Calculated properties

compound  space group  case  theory  result
Rb6Cd8O11  C2/c  temperature: 300  Boltzmann equation in r2SCAN  mean relative phonon linewidth at 300 K (r2SCAN) 4.7 %; relative coherence contribution to the lattice thermal conductivity at 300 K (r2SCAN) 44 %
HgPbP14  Pnma  temperature: 300  Boltzmann equation in r2SCAN  mean relative phonon linewidth at 300 K (r2SCAN) 1.4 %
BiRhO3  Pnma  temperature: 300  Boltzmann equation in r2SCAN  mean relative phonon linewidth at 300 K (r2SCAN) 11.5 %
AuBiAs6P8  Pnma, orthorhombic  temperature: 300  Boltzmann equation in r2SCAN  mean relative phonon linewidth at 300 K (r2SCAN) 3.1 %